Simulation summary

| compound | space group | theory | calculated spin-orbit-corrected G0W0 minimum direct gap [eV] | calculated energy of the minimum direct gap above E_g in G₀W₀ with SO coupling [eV] |
|---|---|---|---|---|
| SrPb3S4 | Pm-3m | G0W0@r²SCAN (with r²SCAN's spin-orbit coupling added) | 0.63 | 0.00 |
| Mg2ZnS3 | Fdd2 | G0W0@r²SCAN (with r²SCAN's spin-orbit coupling added) | 4.83 | 0.00 |
| Rb2WO4 | C2/m | G0W0@r²SCAN (with r²SCAN's spin-orbit coupling added) | 7.56 | 0.17 |
| MgZrO3 | R-3 | G0W0@r²SCAN (with r²SCAN's spin-orbit coupling added) | 7.04 | 0.02 |
| α-niobium dioxide | - | G0W0@r²SCAN (with r²SCAN's spin-orbit coupling added) | 1.38 | 0.11 |
| 1T-zirconium diselenide | - | G0W0@r²SCAN (with r²SCAN's spin-orbit coupling added) | 1.88 | 0.80 |
| MgSn(BO3)2 | R-3 | G0W0@r²SCAN (with r²SCAN's spin-orbit coupling added) | 7.09 | 0.07 |
| Sc3InS6 | C2/c | G0W0@r²SCAN (with r²SCAN's spin-orbit coupling added) | 2.70 | 0.12 |
| Li2GaBS4 | I-4 | G0W0@r²SCAN (with r²SCAN's spin-orbit coupling added) | 4.72 | 0.00 |
| germanium disulfide | C2/c | G0W0@r²SCAN (with r²SCAN's spin-orbit coupling added) | 3.24 | 0.00 |
| Tl2SnSeS2 | C2/m | G0W0@r²SCAN (with r²SCAN's spin-orbit coupling added) | 1.64 | 0.00 |
| antimony phosphate | P2_1/m | G0W0@r²SCAN (with r²SCAN's spin-orbit coupling added) | 6.61 | 0.35 |
| MgZnSe2 | Pmn2_1 | G0W0@r²SCAN (with r²SCAN's spin-orbit coupling added) | 3.38 | 0.00 |
| Cd3ZnSe4 | P-43m | G0W0@r²SCAN (with r²SCAN's spin-orbit coupling added) | 1.73 | 0.00 |
| SrSnO2 | Pmmn | G0W0@r²SCAN (with r²SCAN's spin-orbit coupling added) | 2.46 | 0.07 |
| In3AlN4 | Pmn21 | G0W0@r²SCAN (with r²SCAN's spin-orbit coupling added) | 1.75 | 0.00 |
| SrSn2O3 | Pcca | G0W0@r²SCAN (with r²SCAN's spin-orbit coupling added) | 3.90 | 0.18 |
| HgCdSeS | R3m | G0W0@r²SCAN (with r²SCAN's spin-orbit coupling added) | 0.53 | 0.00 |
| ZrSnO3 | R-3 | G0W0@r²SCAN (with r²SCAN's spin-orbit coupling added) | 4.42 | 0.90 |
| MgSnF4 | C2 | G0W0@r²SCAN (with r²SCAN's spin-orbit coupling added) | 6.37 | 0.10 |
| YScSe3 | Pnma | G0W0@r²SCAN (with r²SCAN's spin-orbit coupling added) | 2.72 | 0.21 |
| Rb2Pb2Ge2O7 | P-3m1 | G0W0@r²SCAN (with r²SCAN's spin-orbit coupling added) | 5.30 | 0.16 |
| PbGa2O4 | Ama2 | G0W0@r²SCAN (with r²SCAN's spin-orbit coupling added) | 5.43 | 0.03 |
| Al5C3N | P63/mmc | G0W0@r²SCAN | 3.40 | 0.74 |
| Mg2Zr5O12 | P-1 | G0W0@r²SCAN (with r²SCAN's spin-orbit coupling added) | 6.28 | 0.00 |
| barium zirconate | R-3 | G0W0@r²SCAN (with r²SCAN's spin-orbit coupling added) | 6.35 | 0.06 |
| SrLa2Se4 | I-42d | G0W0@r²SCAN (with r²SCAN's spin-orbit coupling added) | 3.06 | 0.00 |
| Sr2Zn2As3 | C2/m | G0W0@r²SCAN (with r²SCAN's spin-orbit coupling added) | 0.86 | 0.06 |
| Pb2Zr3S8 | C2/m | G0W0@r²SCAN (with r²SCAN's spin-orbit coupling added) | 2.25 | 0.33 |
| CaNb2O6 | Pbcn | G0W0@r²SCAN (with r²SCAN's spin-orbit coupling added) | 5.83 | 0.08 |
| SrSn2Br6 | C2/m | G0W0@r²SCAN (with r²SCAN's spin-orbit coupling added) | 4.39 | 0.15 |
| KGaTe2 | I-42d | G0W0@r²SCAN (with r²SCAN's spin-orbit coupling added) | 2.42 | 0.00 |